Simulation summary

At the LDA level, Pt3CuCa2 in R-3m shows a DOS within ~0.4 eV of EF of 0.486 states/eV per atom.

According to vdW-DF-cx, CuBaGe3 in Fmm2 has a DOS within ~0.4 eV of EF of 0.257 states/eV per atom.

At the mBEEF level, Mg3Sn3S4Se2 in P3m1 shows a DOS within ~0.4 eV of EF of 0.096 states/eV per atom.

At the PBEsol level, AlB2-type Ga2Ba in P6/mmm shows a DOS within ~0.4 eV of EF of 0.641 states/eV per atom and a highest zone-center phonon frequency of the computed cell of 208.3 cm-1.

According to PBEsol, CuCo3 in Immm has a DOS within ~0.4 eV of EF of 1.191 states/eV per atom, a spin polarisation in the vicinity of the Fermi level of -71.55 %, a highest zone-center phonon frequency of the computed cell of 273.7 cm-1 and a highest spin moment of any atom of 1.703 μ_B.

According to HISS, NbV5In2 in I4/mmm has a DOS within ~0.4 eV of EF of 0.500 states/eV per atom, a highest zone-center phonon frequency of the computed cell of 304.3 cm-1 and an enthalpy of mixing ΔH_mix from the P4/mmm end members Nb3In and V3In of 65.76 meV atom⁻¹.

According to r2SCAN, FeCo5 in P-62m has a DOS within ~0.4 eV of EF of 0.963 states/eV per atom, a spin polarisation in the vicinity of the Fermi level of -73.39 %, a highest zone-center phonon frequency of the computed cell of 251.1 cm-1, a highest spin moment of any atom of 2.820 μ_B and a ΔE_mix vs. P63/mmc Co and P63/mmc Fe of -76.06 meV atom⁻¹.

At the PBEsol level, EuGe2-type calcium disilicide shows a DOS within ~0.4 eV of EF of 0.214 states/eV per atom, a shear modulus (VRH average) of 35.35 GPa, a polycrystalline Young's modulus (Hill) of 89.44 GPa, a single-crystal elastic constant C11 of 144.6 GPa, a single-crystal elastic constant C12 of 59.71 GPa and a single-crystal elastic constant C13 of 35.94 GPa.

At the r2SCAN level, Ag2Au2Ca2SiGe3 in C2 shows a DOS within ~0.4 eV of EF of 0.287 states/eV per atom, a highest zone-center phonon frequency of the computed cell of 370.1 cm-1 and an enthalpy of mixing ΔH_mix from the I-4m2 end members CaAuAgGe2 and CaAuAgSi2 of -1.222 meV atom⁻¹.

At the LDA level, Co8SiGe in P4/m shows a DOS within ~0.4 eV of EF of 1.419 states/eV per atom, a spin polarisation in the vicinity of the Fermi level of -36.99 % and a highest spin moment of any atom of 1.121 μ_B.

At the r2SCAN+D3(BJ)-ATM level, Au4LaSr in Cmmm (remark: doubtful: this method may have relaxed the cell to another structure than the given one) shows a DOS within ~0.4 eV of EF of 0.546 states/eV per atom.

According to mBEEF, Sn8RuMn3 in P422 has a DOS within ~0.4 eV of EF of 0.516 states/eV per atom, a spin polarisation in the vicinity of the Fermi level of -14.63 % and a highest spin moment of any atom of 3.708 μ_B.

At the HISS level, InPt2F8 in C2/m (+3% biaxial strain parallel to (010), zero out-of-plane strain) shows a DOS within ~0.4 eV of EF of 0.171 states/eV per atom.

At the r2SCAN+rVV10 level, RhZrZn in P4/nmm shows a DOS within ~0.4 eV of EF of 0.573 states/eV per atom.

At the PBEsol level, GaIn5Rh4Ru2 in I4mm shows a DOS within ~0.4 eV of EF of 0.427 states/eV per atom.

At the HSE06 level, Ti4C in Pm-3m shows a DOS within ~0.4 eV of EF of 1.076 states/eV per atom and a highest zone-center phonon frequency of the computed cell of 617.3 cm-1.

According to PBEsol, GaAl2W6C3 in Cm has a DOS within ~0.4 eV of EF of 0.606 states/eV per atom, a shear modulus (VRH average) of 99.24 GPa, a polycrystalline Young's modulus (Hill) of 261.6 GPa, a highest zone-center phonon frequency of the computed cell of 725.5 cm-1, an enthalpy of mixing ΔH_mix from the R3m end members W2GaC and W2AlC of 3.118 meV atom⁻¹ and a Poisson's ratio νH in the Hill approximation of 0.318.

According to BEEF-vdW, Ga2PtS4 in C2/m (remark: doubtful: a missing or small moment may come from starting with too little spin, or none) has a DOS within ~0.4 eV of EF of 0.459 states/eV per atom.

At the HSE06 level, Ni3CoTa2 in R-3m shows a DOS within ~0.4 eV of EF of 0.770 states/eV per atom, a shear modulus (VRH average) of 106.6 GPa, a polycrystalline Young's modulus (Hill) of 280.1 GPa, a highest zone-center phonon frequency of the computed cell of 410.2 cm-1, a Poisson's ratio νH in the Hill approximation of 0.313 and a polycrystalline longitudinal elastic wave velocity vl of 5.451 km/s.

At the r2SCAN+rVV10 level, AlMoTaTi3 in I4/mmm shows a DOS within ~0.4 eV of EF of 1.185 states/eV per atom.

According to LDA, Mg2SrBaSi2 in P4mm has a DOS within ~0.4 eV of EF of 0.180 states/eV per atom.

At the SCAN+rVV10 level, HfGeSe4 in I4_1/a shows a DOS within ~0.4 eV of EF of 0.239 states/eV per atom.

At the TM level, Ir3RuSr8 in Pm-3m (uniaxially strained by +2% along [111], zero transverse strain) (remark: doubtful: the average over energy may be far from the value at the Fermi level itself, and can even change the other way) shows a DOS within ~0.4 eV of EF of 0.784 states/eV per atom.

At the r2SCAN-L level, Sn2PbTe3 in P6322 shows a DOS within ~0.4 eV of EF of 0.147 states/eV per atom.

At the r2SCAN level, Ge3C in P-4m2 shows a DOS within ~0.4 eV of EF of 0.080 states/eV per atom, a highest zone-center phonon frequency of the computed cell of 561.1 cm-1 and a ΔE_mix vs. Fd-3m Ge and Fd-3m C of 526.2 meV atom⁻¹.

According to optPBE-vdW, WNb2ZrS8 in P3m1 has a DOS within ~0.4 eV of EF of 0.463 states/eV per atom.

According to r2SCAN+rVV10, chromium ditelluride in Pa-3 has a DOS within ~0.4 eV of EF of 0.648 states/eV per atom, a spin polarisation in the vicinity of the Fermi level of 7.10 % and a highest spin moment of any atom of 3.369 μ_B.

According to HSE06, LaC2 in Fmmm has a DOS within ~0.4 eV of EF of 0.280 states/eV per atom and a highest zone-center phonon frequency of the computed cell of 1727 cm-1.

According to r2SCAN, In4NSb2As in Pm has a DOS within ~0.4 eV of EF of 0.111 states/eV per atom, a highest zone-center phonon frequency of the computed cell of 479.0 cm-1 and an enthalpy of mixing ΔH_mix from the Pmm2 end members In4NSb3 and In4NAs3 of 0.871 meV atom⁻¹.

At the r2SCAN level, MoVTi6C4 in R3m shows a DOS within ~0.4 eV of EF of 0.705 states/eV per atom.

According to vdW-DF3-opt1, famatinite Cu3SbS4 has a DOS within ~0.4 eV of EF of 0.366 states/eV per atom.

At the r2SCAN level, AgSrBr6 in P-1 shows a DOS within ~0.4 eV of EF of 0.320 states/eV per atom.